First-principles data

compound  space group  case  method  remark  Arrhenius activation energy at 300 °C of the net-transport (not tracer) diffusivity of Ir (along a) [eV]  log10 of the net-transport (not tracer) diffusivity of Ir in cm²/s at 100 °C (along a)  log10 of the net-transport (not tracer) diffusivity of Ir in cm²/s at 300 °C (along a)  log10 of the net-transport (not tracer) diffusivity of Ir in cm²/s at 400 °C (along a)  prefactor of the net-transport (not tracer) diffusivity of Ir (along a) [cm²/s]  activation volume of the net-transport (not tracer) diffusivity of Ir (along a) [atomic volumes]
IrSi  Pnma  stoichiometric crystal  r2SCAN + transition-state theory with r2SCAN vibrations  this method missed its lab check on diffusion in compounds; the perfect crystal would probably distort at 0 K; a lower path may exist; the crystal distorts easily, so it may depend on the cell; may not be converged with the cell's size  4.14  -58.6  -39.1  -33.7  0.002  0.63